SrCa3Pt6Cu2 (space group R3m, No. 160) by r2SCAN -> density ρ 11.34 g/cm3, mean NN distance 2.766 Å, unit cell dimension a 5.507 Å, lattice parameter c 25.19 Å, mean Ca–neighbor distance (16 nearest neighbors) 3.189 Å, mean Sr–neighbor distance (16 nearest neighbors) 3.208 Å
Mg2Zn4SeTe5 (space group P3m1) by r2SCAN -> density ρ 4.869 g/cm3, mean NN distance 2.632 Å, unit cell dimension a 4.341 Å, lattice parameter c 21.46 Å, ⟨d⟩ from the Mg site to its 4 NNs 2.747 Å
BaSr3I4Br4 (space group Pm, No. 6) by r2SCAN -> density ρ 4.863 g/cm3, mean NN distance 3.309 Å, unit cell dimension a 8.580 Å, lattice parameter b 4.929 Å, lattice parameter c 9.910 Å, conventional unit-cell parameter β 90.34 °
YZn4Ag (space group F-43m, No. 216) by r2SCAN -> density ρ 7.424 g/cm3, mean NN distance 2.774 Å, unit cell dimension a 7.429 Å, ⟨d⟩ from the Zn site to its 6 NNs 2.627 Å
face-centered cubic silver, +2% strain applied along the [110] axis by r2SCAN -> density ρ 10.30 g/cm3, mean NN distance 2.895 Å, shortest center-to-vertex distance in the Ag coordination polyhedron 2.895 Å, longest Ag–neighbour distance in the first coordination sphere 2.960 Å, mean lateral strain ε_lat -0.713 %; vs lab value: unstrained Ag (Fm-3m): density = 10.5 g/cm³ (bulk)
TiSiTaC3 (space group Imm2, No. 44) by PBEsol -> density ρ 8.250 g/cm3, mean NN distance 2.074 Å, unit cell dimension a 2.997 Å, lattice parameter b 4.359 Å, lattice parameter c 9.028 Å, ⟨d⟩ from the Si site to its 6 NNs 2.082 Å
CoAl (cobalt aluminide) (space group Pmmn, No. 59) by PBEsol -> density ρ 6.027 g/cm3, mean NN distance 2.436 Å, unit cell dimension a 2.644 Å, lattice parameter b 3.572 Å, lattice parameter c 5.013 Å, ⟨d⟩ from the Co site to its 12 NNs 2.553 Å; vs lab value: CoAl (cubic, Pm-3m): density = 6.04 g/cm³ (theoretical density)
Hg3MgSe2Te2 (space group R3m, No. 160) by r2SCAN -> density ρ 6.796 g/cm3, mean NN distance 2.709 Å, unit cell dimension a 4.482 Å, lattice parameter c 43.78 Å, ⟨d⟩ from the Mg site to its 4 NNs 2.699 Å
In2GaAl2Sb5 (space group I-4m2, No. 119) by r2SCAN -> density ρ 5.068 g/cm3, mean NN distance 2.710 Å, unit cell dimension a 4.466 Å, lattice parameter c 31.62 Å, ⟨d⟩ from the Sb site to its 4 NNs 2.737 Å
CuZnAlSe3 (space group Cm, No. 8) by r2SCAN -> density ρ 4.937 g/cm3, mean NN distance 2.394 Å, unit cell dimension a 13.12 Å, lattice parameter b 3.963 Å, lattice parameter c 5.622 Å, conventional unit-cell parameter β 115.3 °
ScAlIn (space group F-43m, No. 216) by r2SCAN -> density ρ 4.524 g/cm3, mean NN distance 2.813 Å, unit cell dimension a 6.497 Å, ⟨d⟩ from the Al site to its 8 NNs 2.813 Å
Ta5TiCN5 (space group P3m1, No. 156) by r2SCAN -> density ρ 13.36 g/cm3, mean NN distance 2.207 Å, unit cell dimension a 2.950 Å, lattice parameter c 17.06 Å, ⟨d⟩ from the Ti site to its 6 NNs 2.191 Å